DFT results

When Ga substituting for Cd (next to 3 S and 1 Se) in Cd3S2Se in P3m1 (16.7% Ga) is calculated with GGA-PBEsol, the theoretical HOMO-LUMO energy gap ΔE_HL is 0.000 eV.

When the (010) surface of MgSiP2 in Pna21 (8.1 Å film) is calculated with PET-OMAD-S (machine-learned potential), the surface energy σ is 0.8 J m⁻².